Computed values

According to HSE06, Ba3Te4O11(001) (P-1) (terminated by Te over BaO3, from the bulk band edges) has an electron affinity (EA) of 1.24 eV.